Simulation summary

## α-quartz SiO2 in P3221, vacancy of Si next to interstitial H, net spin 1 μB at charge -2 and 0 μB at charge -3, in a metastable form at charge -3
HSE06 results
remark: one charge is never the lowest (negative U); an unsure charge correction; such energies were too low in their lab check
vertical photoionization energy (electron release from charge -3): 3.70 eV
vertical emission energy if radiative (hole capture at charge -3): 4.12 eV